First-principles data

Task: estimate the DFT (PBEsol) result for MgLa2O4 in Cmce.
Answer: formation energy -3.28 eV per atom

Task: estimate the rSCAN result for Ga2O6BrCl in R3m (remark: doubtful: it includes the strain energy of another functional's geometry).
Answer: formation energy -0.12 eV per atom

Q: What does HSE06 hybrid DFT give for Pd2S in P63/mmc?
A: The formation energy is -0.22 eV per atom.

Task: estimate the AM05 result for InSc2Ni in P4/mmm (remark: doubtful: it includes the strain energy of another functional's geometry).
Answer: formation energy -0.48 eV per atom

Q: What does vdW-DF-C09 give for Na2MnF6 in P-31m (remark: doubtful: it includes the strain energy of another functional's geometry)?
A: The formation energy is -2.74 eV per atom.

Q: What does r2SCAN meta-GGA give for Ba2PdAu3Ga4 in P-4m2?
A: The formation energy is -0.66 eV per atom.

Task: estimate the MS2 result for MnPtSe4 in C2/m (remark: doubtful: it includes the strain energy of another functional's geometry).
Answer: formation energy -0.45 eV per atom

Q: What does r2SCAN meta-GGA give for KCd2Mg2As3 in R-3m?
A: The formation energy is -0.57 eV per atom.

Task: estimate the HSE06 hybrid DFT result for Pb2HgZnSe4 in Pm.
Answer: formation energy -0.49 eV per atom

Task: estimate the AM05 result for CaPt2AlSi in P4/nmm.
Answer: formation energy -0.99 eV per atom

Task: estimate the MACE-MPA-0 (machine-learned potential) result for AuIn2 in I4/mcm.
Answer: formation energy -0.16 eV per atom
Measurements on AuIn2 (Fm-3m) find a formation enthalpy of -18 kcal/mol, or -0.26 eV/atom (298.15 K).

Q: What does PET-MAD-S 1.6 (machine-learned potential) give for Sc2W in I4/mmm?
A: The formation energy is 0.33 eV per atom.

Q: What does DFT (PBEsol) give for K2LiRhF6 in Fm-3m?
A: The formation energy is -2.43 eV per atom.

Q: What does HSE06 hybrid DFT give for ZnInPS in R3m?
A: The formation energy is -0.58 eV per atom.

Q: What does GAM give for Zn2Cd2S2SeTe in Ama2?
A: The formation energy is -0.48 eV per atom.

Task: estimate the DFT-LDA result for Pt2Ni2GeSi3 in Pm.
Answer: formation energy -0.62 eV per atom